DFT results

TM gives CaOsPtSi2 (I-4m2) a theoretical band gap Eg of 0.00 eV.
SevenNet-0 (machine-learned potential) gives TiRhCoTl (F-43m) (remark: without LO-TO splitting) a maximum zone-center phonon frequency (no LO-TO splitting) of 153 cm-1.
PBEsol predicts that Co9ZnGa2 (P4/mmm) (-3% biaxial strain in the (001) plane) has a V/N of 10.9 Å^3/atom.
r2SCAN50 predicts that AgNCO (Pm) has a theoretical band gap Eg of 5.95 eV.
PBEsol gives CoIr3 (Pm-3m) a second-order elastic constant C44 of 250.0 GPa, a Poisson's ratio νH in the Hill approximation of 0.255, a longitudinal wave velocity of the polycrystalline aggregate of 5.662 km/s, an isotropic aggregate VS of 3.245 km/s and an elastic-constant Debye temperature TD of 454.5 K.
PBEsol predicts that CaReF6 (R-3) (-1.6% uniaxial deformation along [0001]) (remark: doubtful: the cell may not be fully relaxed) has a cell parameter a of 5.818 angstrom, a density ρ of 4.026 g/cc and a mean lateral strain ε_lat of 1.709 %.
PBEsol+DMFT gives CdFe2O4 (Imma) (keeping the MgFe2O4 lattice) a maximum long-time d-shell magnetic moment in the paramagnetic phase of 4.691 μB and a largest instantaneous d-shell magnetic moment of 4.720 μB.
PET-OMat-S (machine-learned potential) gives ScCoGa5 (P4/mmm) a heat of formation of -0.43 eV per atom.
MS0 gives Ni7AlGe2 (I4/mmm) (+1.5% biaxial strain in (001), no Poisson relaxation) a D(E) averaged from about 0.2 eV below to about 0.2 eV above EF of 0.541 states/eV per atom.
LDA predicts that Sn2As3O10 (Cm) (remark: doubtful: it includes the strain energy of another functional's geometry) has a heat of formation of -1.34 eV per atom.
GFN1-xTB (tight binding) predicts that SnGe3Si6 (I-4m2) has a lowest ω_opt(Γ) (< 0 if imaginary) of 43.97 cm-1.
r2SCAN gives ordered Si0.5Sn0.5 (P6_3mc) a V/N of 27.2 Å^3/atom.
LDA gives FeIrSe3 (Cmc2_1) (remark: doubtful: it includes the strain energy of another functional's geometry) a heat of formation of -0.29 eV per atom.
GW (G0W0@HSE06) gives Bi2SSe2 (C2/m) (at a pressure of 0.5 GPa) a theoretical Eg (direct) of 1.589 eV.
HSE03 gives UCo5Si3 (P4/mmm) a net spin moment of 0.90 μ_B/atom.
TPSS predicts that Sc3RhCu2Al3 (P-62m) (remark: doubtful: it includes the strain energy of another functional's geometry) has a heat of formation of -0.56 eV per atom.
vdW-DF-C09 predicts that MoMnFeAl (F-43m) has a heat of formation of -0.22 eV per atom.
r2SCAN+rVV10 gives Mo3Hg (Pm-3n) a D(E) averaged from about 0.2 eV below to about 0.2 eV above EF of 0.496 states/eV per atom.
LDA predicts that LuScMn4C4 (F222) ((001) biaxial strain, ε = +3.6%) has a D(E) averaged from about 0.2 eV below to about 0.2 eV above EF of 0.845 states/eV per atom.
OFR2 gives SrO4 (C2/c) a V/N of 12.2 Å^3/atom.
PBEsol predicts that FeGaO4 (I4_1md) has a V/N of 9.4 Å^3/atom.
PBEsol predicts that Ca2CoZn2 (Immm) (remark: doubtful: the average over energy may be far from the value at the Fermi level itself, and can even change the other way) has a D(E) averaged from about 0.2 eV below to about 0.2 eV above EF of 0.683 states/eV per atom.
rVV10 gives GeH3BCl5NSi (P2_1/m) (at a pressure of 2 GPa) a V/N of 17.4 Å^3/atom.
r2SCAN predicts that Ag8Si (I4/mmm) has a heat of formation of 0.10 eV per atom.